Formula & Symmetry & Case & Functional & Remark & Result \\
\hline
Ru$_2$Si & Pnma, orthorhombic & 0.2 at.% excess Ru & PBEsol + transition-state theory with r2SCAN vibrations & the same calculation in r2SCAN missed its lab check on diffusion in compounds; a lower path may exist & Arrhenius activation energy at 300 °C of the net-transport (not tracer) diffusivity of whole formula units (along c) 4.65 eV; log10 of the net-transport (not tracer) diffusivity of whole formula units in cm²/s at 100 °C (along c) -60.1; log10 of the net-transport (not tracer) diffusivity of whole formula units in cm²/s at 300 °C (along c) -38.5; log10 of the net-transport (not tracer) diffusivity of whole formula units in cm²/s at 400 °C (along c) -32.4 \\
PdSi & Pnma & 0.2 at.% excess Pd & PBEsol + transition-state theory with r2SCAN vibrations & the same calculation in r2SCAN missed its lab check on diffusion in compounds; a lower path may exist & Arrhenius activation energy at 300 °C of the net-transport (not tracer) diffusivity of whole formula units (along a) 1.54 eV; log10 of the net-transport (not tracer) diffusivity of whole formula units in cm²/s at 100 °C (along a) -26.0; log10 of the net-transport (not tracer) diffusivity of whole formula units in cm²/s at 300 °C (along a) -18.7; log10 of the net-transport (not tracer) diffusivity of whole formula units in cm²/s at 400 °C (along a) -16.7 \\
AlCu & C2/m, monoclinic & 0.2 at.% excess Al, cell with β = 125° & RPBE + transition-state theory with r2SCAN vibrations & the same calculation in r2SCAN missed its lab check on diffusion in compounds; leaves out a mechanism that could be faster; a lower path may exist & Arrhenius activation energy at 300 °C of the net-transport (not tracer) diffusivity of whole formula units (along a) 1.56 eV; log10 of the net-transport (not tracer) diffusivity of whole formula units in cm²/s at 100 °C (along a) -20.9; log10 of the net-transport (not tracer) diffusivity of whole formula units in cm²/s at 300 °C (along a) -14.9; log10 of the net-transport (not tracer) diffusivity of whole formula units in cm²/s at 400 °C (along a) -12.8 \\
WAl$_5$ & P6$_3$22, hexagonal & stoichiometric crystal & RPBE + transition-state theory with r2SCAN vibrations & the same calculation in r2SCAN missed its lab check on diffusion in compounds; a lower path may exist & Arrhenius activation energy at 300 °C of the net-transport (not tracer) diffusivity of whole formula units (in the basal plane) 4.48 eV; log10 of the net-transport (not tracer) diffusivity of whole formula units in cm²/s at 100 °C (in the basal plane) -58.8; log10 of the net-transport (not tracer) diffusivity of whole formula units in cm²/s at 300 °C (in the basal plane) -37.7; log10 of the net-transport (not tracer) diffusivity of whole formula units in cm²/s at 400 °C (in the basal plane) -31.8 \\
TaSi2 & P6222 & 0.2 at.% excess Ta & PBEsol + transition-state theory with r2SCAN vibrations & the same calculation in r2SCAN missed its lab check on diffusion in compounds; a lower path may exist & Arrhenius activation energy at 300 °C of the net-transport (not tracer) diffusivity of whole formula units (in the basal plane) 2.28 eV; log10 of the net-transport (not tracer) diffusivity of whole formula units in cm²/s at 100 °C (in the basal plane) -34.9; log10 of the net-transport (not tracer) diffusivity of whole formula units in cm²/s at 300 °C (in the basal plane) -24.1; log10 of the net-transport (not tracer) diffusivity of whole formula units in cm²/s at 400 °C (in the basal plane) -21.2 \\
Zr$_2$Si & I4/mcm, tetragonal & 0.2 at.% excess Zr & RPBE + transition-state theory with r2SCAN vibrations & the same calculation in r2SCAN missed its lab check on diffusion in compounds; a lower path may exist & Arrhenius activation energy at 300 °C of the net-transport (not tracer) diffusivity of whole formula units (in the basal plane) 5.26 eV; log10 of the net-transport (not tracer) diffusivity of whole formula units in cm²/s at 100 °C (in the basal plane) -71.4; log10 of the net-transport (not tracer) diffusivity of whole formula units in cm²/s at 300 °C (in the basal plane) -46.5; log10 of the net-transport (not tracer) diffusivity of whole formula units in cm²/s at 400 °C (in the basal plane) -39.7 \\
CaAl$_2$ & Fd$\bar{3}$m, cubic & 0.2 at.% excess Al & r2SCAN + transition-state theory with r2SCAN vibrations & this method missed its lab check on diffusion in compounds; a lower path may exist & Arrhenius activation energy at 300 °C of the net-transport (not tracer) diffusivity of whole formula units 1.66 eV; log10 of the net-transport (not tracer) diffusivity of whole formula units in cm²/s at 100 °C -29.1; log10 of the net-transport (not tracer) diffusivity of whole formula units in cm²/s at 300 °C -21.5; log10 of the net-transport (not tracer) diffusivity of whole formula units in cm²/s at 400 °C -19.0; prefactor of the net-transport (not tracer) diffusivity of whole formula units 1e-07 cm²/s; activation volume of the net-transport (not tracer) diffusivity of whole formula units 1.25 atomic volumes \\
CaSi & Cmcm & 0.2 at.% excess Ca & PBEsol + transition-state theory with r2SCAN vibrations & the same calculation in r2SCAN missed its lab check on diffusion in compounds; a lower path may exist & Arrhenius activation energy at 300 °C of the net-transport (not tracer) diffusivity of whole formula units (along c) 1.68 eV; log10 of the net-transport (not tracer) diffusivity of whole formula units in cm²/s at 100 °C (along c) -26.3; log10 of the net-transport (not tracer) diffusivity of whole formula units in cm²/s at 300 °C (along c) -18.3; log10 of the net-transport (not tracer) diffusivity of whole formula units in cm²/s at 400 °C (along c) -16.1 \\